DFT results

CsAgF3 [I4/mcm, tetragonal] by r2SCAN meta-GGA => formation energy from the elements -2.09 eV/atom
Mn2WO6 [P312] by r²SCAN+rVV10 => crystal density 6.79 g cm⁻³, ΔE vs. competing phases 47 meV atom⁻¹, atomisation energy per atom 5.81 eV/atom
Hf2NiPt [Pmn2_1, orthorhombic] by r2SCAN meta-GGA => crystal density 14.54 g cm⁻³, ΔE vs. competing phases 27 meV atom⁻¹, atomisation energy per atom 6.60 eV/atom, DOS at EF 0.68 per eV per atom
cubic antiperovskite Ni3CuN by r2SCAN meta-GGA => K0 220 GPa
sodium calcium phosphate [P3m1, trigonal] by r²SCAN+rVV10 => magnetization M 0.00 μB per atom
NbVO4 [I4_1md, tetragonal] by HSE06+D3 => formation energy from the elements -2.73 eV/atom
Ba3Hf2Ta2O12 [P-4m2, tetragonal] by PET-OMAD, Reuss's bound at 300 K (on a structure that the potential relaxed and DFT didn't) => Reuss bulk modulus at room temperature from a machine-learning interatomic potential 173 GPa
Fe3CrO6 [R-3] by r²SCAN+U => magnetization M 0.20 μB per atom